First-principles data

Within DFT (r2SCAN), Ir2PbO6 [P-31m] is found to have a N(E_F) of 0.35 per eV per atom.